Simulation summary

## ScHfPd$_4$Si$_2$ [No. 38]
r²SCAN results
average volume per atom: 15.8 Å^3/atom

## Ti$_3$Mo$_2$Pt [No. 65]
r²SCAN results
CIELAB lightness: 80
CIELAB a*: 2
CIELAB yellow-blue coordinate b*: 3
C*: 4

## Tl2Sn2Se3 [C2/m]
r2SCAN+rVV10 results
DOS(E$_F$) (with SOC): 0.002 per eV per atom

## Ca2YCu9 [P63/mmc]
r²SCAN results
unscreened Drude plasma energy: 3.69 eV
lowest unscreened intraband plasma energy over electric-field directions: 3.47 eV
lowest plasmon energy: 8.92 eV
plasmonic quality factor −ε$_1$/ε$_2$ at 633 nm: 0.94
percentage of solar radiation absorbed by an opaque slab: 28 %
T$_{lum}$ (film thickness 10 nm): 39 %

## Cu$_2$PuO$_2$(PO$_4$)$_2$ [No. 12]
r2SCAN+U results
P–O nearest-neighbor distance: 1.51 Å
Pu–O nearest-neighbor distance: 1.76 Å
Cu–O nearest-neighbor distance: 1.95 Å

## Li$_2$TlGaO$_4$ [No. 121]
r²SCAN results
calculated bandgap energy: 1.59 eV

## Mo$_6$AlSi [No. 200]
r²SCAN results
remark: metallic, and in good metals electrons carry most of the heat
electronic thermal conductivity LσT at 300 K (Wiedemann–Franz): 42 W/m-K
ratio of bulk to shear moduli (K/G): 1.80
P-wave velocity V$_P$: 7.02 km s⁻¹
transverse sound velocity: 3.96 km s⁻¹
average sound speed v$_{avg}$: 4.41 km s⁻¹
T$_D$: 534 K
theoretical minimum κ$_L$: 1.4 W/m-K

## Sr$_4$Pt$_2$Al$_3$ [No. 12]
r²SCAN results
Pt 5d PDOS per atom integrated over occupied states: 9.2
DOS-weighted average of E − E$_F$ over occupied Pt 5d states: -3.64 eV
Al 3p PDOS per atom integrated over occupied states: 2.6
DOS-weighted average of E − E$_F$ over occupied Al 3p states: -2.43 eV

## MgMnP4O12 [C2/c]
r2SCAN+U shifted to the HSE06 gap results
refractive index n (λ → ∞): 1.59
optical dielectric constant: 2.54
refractive index n (λ = 589 nm): 1.60
static electronic birefringence: 0.027
birefringence at 589 nm: 0.028
V$_d$: 78

## Tc3Se4Cl [P-1]
r2SCAN+rVV10 results
Tc 4d PDOS per atom integrated over occupied states: 5.8
occupied Tc 4d band center relative to the valence band maximum: -3.17 eV
Se 4p PDOS per atom integrated over occupied states: 4.2
occupied Se 4p band center relative to the valence band maximum: -3.27 eV
Cl 3p PDOS per atom integrated over occupied states: 5.4
occupied Cl 3p band center relative to the valence band maximum: -2.54 eV

## CaLaPd$_2$Pt$_6$B$_2$ [No. 191]
r²SCAN results
real part of the dielectric function at 633 nm: -1.6
ε$_2$ at 633 nm: 23

## In$_3$Ga$_8$ [No. 71]
r²SCAN results
absorptive part of the interband relative permittivity at 0.5 eV: 122
absorptive part of the interband relative permittivity at 0.75 eV: 90
absorptive part of the interband relative permittivity at 1 eV: 65
absorptive part of the interband relative permittivity at 1.25 eV: 52
absorptive part of the interband relative permittivity at 1.5 eV: 44
absorptive part of the interband relative permittivity at 2 eV: 37